DFT results

| formula | case | method | remark | result |
|---|---|---|---|---|
| amorphous HfO₂ film surface with an areal OH density of 6.7/nm² | reaction [C2H3O2]* + HfCp(NMe2)3 → NMe2* + [C2H3O2]Hf(C5H5)(NMe2)2* (HfCp(NMe2)3 = (cyclopentadienyl)tris(dimethylamido)hafnium) at a full inhibitor layer of acetic acid (bound by AcOH + OH* → C2H3O2* + H2O; 6.7 per nm²), less one molecule per cell,, 1.19 nm² cell | r2SCAN+rVV10 | not checked against measurements; one patch of a glass that a learned potential made | ETS relative to the separated reactants 1.65 eV; energy barrier with respect to the adsorbed state 2.43 eV; final-state energy with products adsorbed, relative to reactants at infinite separation 1.01 eV |
| SiBCN glass (H atomic fraction 8%, model stoichiometry Si₂₈B₂₄N₅₄C₈H₁₀) | reaction B-N + NH3 → B-NH2 + H-N of one molecule with one B-N bond, at one 1.51 Å bond picked for a low product, with the attacked B bonded to 3 N, and the leaving N to 1 B and 2 Si at angles of 96° and 105° to the bond | PBE0-D3(BJ) on r2SCAN+rVV10 geometries | barely checked against measurements; the glass is a bond-switching model; other bonds change too; this glass's gap and easiest reactions may be those of defects; probably about 0.2 eV too low, to judge by coupled cluster on molecules; the search may have missed a lower form | transition state energy ETS (referenced to the free gas and pristine glass) 6.33 eV; ETS − E(lowest state of the molecule beside the bond) 6.97 eV |
| bare Cu(111) slab | reaction HfI4 → HfI3* + I* at a full inhibitor layer of pyridine (bound by pyridine → C5H4N* + ½ H2; 4.7 per nm²), 1.48 nm² cell | r2SCAN+rVV10 | not checked against measurements; the inhibitors move aside, over an unknown barrier | ETS relative to the separated reactants 0.26 eV; energy barrier with respect to the adsorbed state 0.87 eV; shift of the transition-state energy by the inhibitor, inhibited less uninhibited surface, each at its best site 2.89 eV; final-state energy with products adsorbed, relative to reactants at infinite separation 0.06 eV |
| bare silicon (001) wafer surface, 2×1 reconstructed | reaction NH3(g) → NH2* + H* (dissociative adsorption; NH2 goes to the Si atom and H to the Ge atom) at neighbouring atoms of two dimers in one row (bare Si and bare Ge), 2.36 nm² cell | r2SCAN+rVV10 | this method missed its lab check on barriers; a state with two lone dangling bonds may have a lower, spin-polarized form | ETS relative to separated reactants -0.58 eV; reverse activation energy 1.19 eV |